formula; case; method; remark; result
clean (110) surface of tungsten; "reaction Ta(NMe2)5 → Ta(NMe2)4* + NMe2* (Ta(NMe2)5 = pentakis(dimethylamido)tantalum) at a full inhibitor layer of (dimethylamino)trimethylsilane (bound by SiMe3(NMe2) → SiC5H14N* + ½ H2; 2.0 per nm²), less one molecule per cell,, in-plane cell area 1.48 nm², pressure of the gas 10 Pa"; transition-state theory on rev-vdW-DF2//r²SCAN+rVV10; "not checked against measurements; its electronic state is in doubt; the top may be a constrained point on the way into the layer; with estimated vibrations"; "Arrhenius activation energy of the surface reaction starting from the adsorbed state at 250 °C 0.93 eV; log10(k/s⁻¹) from the adsorbed state at 250 °C 0.7; log10 of the site-normalized forward reaction rate in s⁻¹ at 250 °C, treating the reaction as irreversible -5.1"
TiN (100), bare; reaction phenol → C6H5O* + H* (by C-H scission, on the surface's metal atoms), in-plane cell area 1.16 nm², pressure of the gas 10 Pa; transition-state theory on optB88-vdW//r²SCAN+rVV10; "r2SCAN+rVV10 missed its lab check on sticking probabilities; with estimated vibrations"; "Arrhenius activation energy of the surface reaction starting from the adsorbed state at 250 °C 1.43 eV; log10(k/s⁻¹) from the adsorbed state at 250 °C -1.2; base-10 logarithm of the reverse rate coefficient in s⁻¹ at 250 °C 6.1; decadic logarithm of the reaction probability per incident molecule at 250 °C -9.0"
amorphous Si₃N₄ with surface densities of 4.3 NH₂ and 4.3 NH per nm²; "reaction N-H* + MoOF4 → N-MoOF3* + HF at a full inhibitor layer of acetylacetone (enol) (bound by Hacac + NH2* → C5H7O2* + NH3; 3.4 per nm²), in-plane cell area 1.16 nm², pressure of the gas 10 Pa"; transition-state theory on optB88-vdW//r²SCAN+rVV10; "not checked against measurements; from a constrained structure, not a true saddle; its edge-sharing tetrahedra may be unusually reactive; one patch of a glass that a learned potential made; the slab has a lower form; with estimated vibrations"; "Arrhenius activation energy of the surface reaction starting from the adsorbed state at 400 °C 1.89 eV; log10(k/s⁻¹) from the adsorbed state at 400 °C -0.9; base-10 logarithm of the reverse rate coefficient in s⁻¹ at 400 °C 11.3; decadic logarithm of the reaction probability per incident molecule at 400 °C -8.0"
amorphous SiO2 with 4.1 OH per nm²; "reaction O-H* + Ru(EtCp)2 → O-Ru(EtCp)* + EtCpH (Ru(EtCp)2 = bis(ethylcyclopentadienyl)ruthenium) at a full inhibitor layer of (3-aminopropyl)triethoxysilane (bound by APTES + H* → SiC7H18NO2* + C2H6O; 1.4 per nm²), 1.45 nm² cell, gas at 10 Pa"; transition-state theory on ωB97M-V//r²SCAN+rVV10; "not checked against measurements; an unconfirmed saddle; one patch of a glass that a learned potential made; the slab has a lower form; with estimated vibrations"; "Arrhenius activation energy of the surface reaction starting from the adsorbed state at 250 °C 2.94 eV; log10(k/s⁻¹) from the adsorbed state at 250 °C -17.2; base-10 logarithm of the reverse rate coefficient in s⁻¹ at 250 °C 5.7; decadic logarithm of the reaction probability per incident molecule at 250 °C -27.0"
amorphous Al₂O₃ film surface with an areal OH density of 7.2/nm²; "reaction O-H* + HfCl4 → O-HfCl3* + HCl at a full inhibitor layer of acetic acid (bound by AcOH + OH* → C2H3O2* + H2O; 5.4 per nm²), less one molecule per cell,, in-plane cell area 1.11 nm², pressure of the gas 10 Pa"; transition-state theory on optB88-vdW//r²SCAN+rVV10; "not checked against measurements; one patch of a glass that a learned potential made; the reference layer relaxed to a lower form; the slab has a lower form; with estimated vibrations"; "Arrhenius activation energy of the surface reaction starting from the adsorbed state at 250 °C 1.84 eV; log10(k/s⁻¹) from the adsorbed state at 250 °C -4.6; decadic logarithm of the reaction probability per incident molecule at 250 °C -6.4"
bare Ru(0001); "reaction Hf(NMe2)4 → C8H23HfN4* + H* (by C-H scission; Hf(NMe2)4 = tetrakis(dimethylamido)hafnium) at a full inhibitor layer of bis(dimethylamino)dimethylsilane (bound by SiMe2(NMe2)2 → SiC6H17N2* + ½ H2; 1.9 per nm²), 1.57 nm² cell, gas at 10 Pa"; transition-state theory on optB88-vdW//r²SCAN+rVV10; "not checked against measurements; the inhibitors move aside, over an unknown barrier; with estimated vibrations"; "Arrhenius activation energy of the surface reaction starting from the adsorbed state at 250 °C 1.22 eV; log10(k/s⁻¹) from the adsorbed state at 250 °C -3.1; base-10 logarithm of the reverse rate coefficient in s⁻¹ at 250 °C 6.6; decadic logarithm of the reaction probability per incident molecule at 250 °C -14.8"
clean (111) surface of copper; "reaction MoCl5 → MoCl4* + Cl* at a full inhibitor layer of acetic acid (bound by AcOH → C2H3O2* + ½ H2; 6.7 per nm²), less one molecule per cell,, in-plane cell area 1.48 nm², pressure of the gas 10 Pa"; transition-state theory on r²SCAN+rVV10; "not checked against measurements; from a constrained structure, not a true saddle; the adsorbed precursor is ionized, so this holds only at about one per cell; the inhibitors move aside, over an unknown barrier; the top may be a constrained point on the way into the layer; with estimated vibrations"; "Arrhenius activation energy of the surface reaction starting from the adsorbed state at 400 °C 0.20 eV; log10 of the attempt frequency for reaction from the adsorbed state in s⁻¹ at 400 °C 13.1; log10(k/s⁻¹) from the adsorbed state at 400 °C 11.6; log10 of the site-normalized forward reaction rate in s⁻¹ at 400 °C, treating the reaction as irreversible 4.1"